Computed values

At the hybrid DFT (HSE06) level, a Mn–Ge defect pair (Mn_Ga–Ge_Ga) in GaN (charge 0, spin 5/2, about C1 symmetry, nucleus: Ga with 4 N at 1.90 to 1.96 Å, 3.18 Å from the atom with the most spin) (remark: the isotropic part lacks core polarization) shows a ⁶⁹Ga principal hyperfine coupling constant (smallest in magnitude) of 7.93 MHz, a ⁶⁹Ga principal hyperfine coupling constant (second largest in magnitude) of 8.78 MHz and a ⁶⁹Ga principal hyperfine coupling constant (largest in magnitude) of 10.1 MHz.
According to LAK on r²SCAN geometries, an O atom (bonded to 4 In; 3.72 Å from the defect) at an O vacancy holding one H (charge +1; as H on metal; the missing O was bonded to 3 In and 1 Zn; nearest metals In at 2.1 Å, In at 2.2 Å, In at 2.6 Å, Zn at 3.3 Å and In at 3.4 Å) in amorphous indium zinc oxide with an atomic In:Zn ratio of 5:1 (remark: such values missed their lab check; a learned potential made the glass) has a ¹⁷O quadrupolar coupling constant C_Q of -2.28 MHz.